ordered In0.5Ga0.25Al0.25As0.75P0.25 in Cm, (010) surface plane, 10.3-Å-thick slab by GGA-PBEsol -> average distance from each atom to its closest neighbor 2.445 angstrom, slab thickness d between the centres of the outermost atoms 8.899 angstrom, closest atom–atom distance 2.319 angstrom
Fe2AlB2 MAB phase, (100) surface plane, 4.3-Å-thick slab by LDA -> density of states within about 0.2 eV of the Fermi energy 0.898 states/eV per atom, spin polarization ratio near the Fermi energy -34.96 %, highest spin moment of any atom 1.043 μB
HfZrGe4Si2O16 in C2/m by GGA-PBEsol -> average bond length from Hf to its 6 closest atoms 2.040 angstrom, average bond length from Zr to its 6 closest atoms 2.056 angstrom
In2Ga3AlN6 in P3m1, neutral N vacancy (site 1 of 6), 48-atom cell by optB88-vdW (remark: doubtful) -> net magnetic moment of the simulation cell (spin only) 0.226 μB, highest spin moment of any atom 0.038 μB
HfO2 (hafnium oxide) in P42/nmc by HSE06@PBE -> calculated electronic band gap 6.5 eV [measured: HfO2 (phase not stated): band gap 5.8 eV (approximate)]
NbW2 in Cmmm, (010) surface, 9.1 Å film by RPBE -> calculated electronic band gap 0.0 eV
Ca6AuMg intermetallic in C2/m, (100) surface plane, 5.9-Å-thick slab by GGA-PBEsol -> γ_surf 0.9 J/m²
WSSe in Cm, neutral S-on-Se antisite defect (site 1 of 4), vs. pure elements, 24 atoms/cell by LDA (remark: doubtful: it includes the strain energy of another functional's geometry) -> formation energy E_f -0.6 eV